DFT results

Si hopping along O-Si⁴⁺-O at a Si(001)/SiO2 interface, model B (around 1: Si-O-Si 123° and 150°) at -3.0% strain; PET-MAD (a learned potential); E_form vs. the atom in crystalline Si: 4.31 eV; final-state energy relative to the initial state of the hop: -0.924 eV
Ge migration along O-Ge-O (Ge replacing Si⁴⁺) at the Si(001)/SiO2 interface under +1.0% strain (model A, around site 1, Si-O-Si angles 118° and 132°); HSE; E_form vs. the atom in crystalline Si: 3.10 eV; final-state energy relative to the initial state of the hop: -0.601 eV